[r2SCAN] ZrMnNi6 (P4/mmm): net spin moment = 0.7 Bohr magnetons per atom
[r2SCAN+rVV10] MnPt2Al4 (R-3m): net spin moment = 0.5 Bohr magnetons per atom